Crystal; Space group; Case; Method; Remark; Result
YAuBi₂; I4/mmm, No. 139; -; r2SCAN+rVV10; -; "Au-site Vzz -4.25 ×10²¹ V/m²; ηQ(Au) 0.00; absolute value of the nuclear quadrupole coupling constant of gold 56.2 MHz; Au NQR frequency ν_NQR (highest line) 28.1 MHz"
antifluorite lithium oxide; -; point defect N_O; r2SCAN with HSE06 band edges; -; "ε(+2/+1) − Ev 0.04 eV; Ec − ε(+2/+1) 6.61 eV"
BaYCuTe₂S; Cmcm, No. 63; -; r2SCAN+SOC; The undoped crystal's own electrons and holes change the coefficient by 10 μV/K or more up to 10¹⁹ per cm³ at 900 K, and the second set's often at heavier doping and lower temperature too. Those values hang on the gap, and on giving electrons and holes the same relaxation time. r2SCAN usually makes a gap too narrow. HSE06 gives these bands a gap of 1.06 eV; "intrinsic a-axis thermopower at 300 K -56 μV/K; Seebeck tensor component Sbb at 300 K without doping -51 μV/K"
1T-vanadium disulfide; P3̄m1, No. 164; -; r2SCAN+rVV10; -; C12 34.6 GPa
amorphous N-Si (42.9 at.% Si, balance N); -; point defect Co_Si, mean of the individual site values; r2SCAN; "the same calculation in HSE06 failed its lab check in oxides; a learned potential made the glass"; "ε(0/−1) − Ev 0.35 eV; ε(−1/−2) − Ev 1.47 eV; ε(−2/−3) − Ev 3.17 eV"
Sc₃Au₃Sb₄; I4̄3d, No. 220; 197Au Mössbauer spectrum; r2SCAN; -; "ΔEQ(Au) 0.22 mm/s; Au-site Vzz 2.08 ×10²¹ V/m²; ηQ(Au) 0.00"
CuCr₄RhSe₈; F4̄3m, No. 216; -; r2SCAN; -; "N_3d(EF) of Cu in states/(eV·Cu atom) 0.12; N_3d(EF) of Cr in states/(eV·Cr atom) 0.14; N_4d(EF) of Rh in states/(eV·Rh atom) 1.03; N_4p(EF) of Se in states/(eV·Se atom) 0.26"
SrZn₂As₂(0001)/germanium(111) stack; -; -; r2SCAN+rVV10; -; "work of separation per unit area 1.38 J/m^2; interfacial dipole shift -0.41 eV"
BaIr₆Al₁₂; R3̄m, No. 166; 193Ir Mössbauer spectrum; r2SCAN; -; "ΔEQ(Ir) -1.53 mm/s; Ir-site Vzz -9.23 ×10²¹ V/m²; ηQ(Ir) 0.68"
YAu₂Ge; Cmcm, No. 63; -; r2SCAN; -; "Au-site Vzz 10.5 ×10²¹ V/m²; ηQ(Au) 0.92; absolute value of the nuclear quadrupole coupling constant of gold 139 MHz; Au NQR frequency ν_NQR (highest line) 78.8 MHz"
BaY₂Si₂O₇F₂; P1̄, No. 2; vanadium-for-yttrium substitution, 2i site at (0.17, 0.2, 0.62), under the growth conditions most favorable for the defect; r2SCAN with HSE06 band edges; -; "defect formation energy of the +2 charge state for EF at the valence band edge -2.58 eV; defect formation energy of the +1 charge state for EF at the valence band edge -1.34 eV; defect formation energy of the 0 charge state for EF at the valence band edge 0.99 eV; defect formation energy of the -1 charge state for EF at the valence band edge 5.11 eV; defect formation energy of the -2 charge state for EF at the valence band edge 12.30 eV"
LiAlP2S6; C2/c; -; r2SCAN+rVV10; -; "rms vibrational amplitude of P in the a direction at 298 K 0.084 Å; rms displacement of P along the b axis at 298 K 0.084 Å; u_rms,∥c(P, 298 K) 0.115 Å; rms vibrational amplitude of S in the a direction at 298 K 0.110 Å; rms displacement of S along the b axis at 298 K 0.099 Å; u_rms,∥c(S, 298 K) 0.119 Å"
P-6m2 WC(11-20) on P3121 GaAsO4(01-12); -; -; r2SCAN+rVV10; -; interfacial dipole shift -0.40 eV
HgAuAsS₃; Cc, No. 9; -; r2SCAN+rVV10; -; "absolute value of the nuclear quadrupole coupling constant of gold 525 MHz; Au NQR frequency ν_NQR (highest line) 271 MHz"
MgNi₂; P6₃/mmc, No. 194; -; r2SCAN; -; "T_Curie 144 K; mean-field estimate of the ordering temperature 232 K; TCW 231 K; spin wave (SW) bandwidth WSW 597 meV"
Ca2MgN2; P21/c; -; r2SCAN; -; m_pol (holes) 2.8 m_0
Na₃Cd₂RuO₆; C2/m, No. 12; -; r2SCAN+SOC; -; "orbital magnetic moment of ruthenium with spins along [0.19 −0.04 1] -0.012 μB; orbital magnetic moment of ruthenium with spins along [−0.17 1 0.09] -0.008 μB"
NiGaS₂; I2₁2₁2₁, No. 24; -; r2SCAN; -; "Ni RMS displacement per axis at 0 K 0.049 Å; Ga RMS displacement per axis at 0 K 0.044 Å; S RMS displacement per axis at 0 K 0.049 Å"
La(SeO₃)F; P2₁/m, No. 11; electron transport; HSE06+SOC; -; "thermoelectric power at 300 K and a carrier density of 1e+18 cm⁻³ -653 μV/K; thermoelectric power at 300 K and a carrier density of 1e+19 cm⁻³ -456 μV/K; thermoelectric power at 300 K and a carrier density of 1e+20 cm⁻³ -262 μV/K; thermoelectric power at 300 K and a carrier density of 1e+21 cm⁻³ -102 μV/K"
LaIrCuGa₅; Imm2, No. 44; 193Ir Mössbauer spectrum; r2SCAN; -; "ΔEQ(Ir) -0.61 mm/s; Ir-site Vzz -3.93 ×10²¹ V/m²; ηQ(Ir) 0.05"
K₃Ru₂O₆; R3, No. 146; -; r2SCAN shifted to the HSE06 gap; -; index of refraction n for 589 nm light 2.21
P21/c La2Si2O7(011) on P4/nmm BiOF(001); -; -; r2SCAN+rVV10 with HSE06 band edges; this method missed its lab check; conduction band lineup (La₂Si₂O₇ measured from BiOF) 4.38 eV
Sr₂TiO₃F₂; P4/nmm, No. 129; point defect Nb_Ti, in the growth environment that most promotes this defect; r2SCAN with HSE06 band edges; further charges may be stable; formation energy with the Fermi level at midgap -0.94 eV
La6WO12; R-3; W vacancy, in the growth that favours it most; r2SCAN with HSE06 band edges; -; "defect formation energy of the +4 charge state for EF at the valence band edge 2.93 eV; defect formation energy of the +3 charge state for EF at the valence band edge 3.04 eV; defect formation energy of the +2 charge state for EF at the valence band edge 4.04 eV; defect formation energy of the +1 charge state for EF at the valence band edge 5.80 eV; defect formation energy of the 0 charge state for EF at the valence band edge 7.14 eV; defect formation energy of the -1 charge state for EF at the valence band edge 8.66 eV"